First-principles data

Q: What does r2SCAN+rVV10 give for Cs2Ce2USe6 (C2/m)?
A: The nearest neighbours (U–Se) is 2.85 Å, the nearest neighbours (Ce–Se) is 2.98 Å and the nearest neighbours (Cs–Se) is 3.62 Å.

Q: What does DFT (r2SCAN) give for Hf2GaGe3 (Amm2)?
A: The nearest neighbours (Ge–Ge) is 2.64 Å, the nearest neighbours (Ga–Ge) is 2.67 Å and the nearest neighbours (Hf–Ge) is 2.73 Å.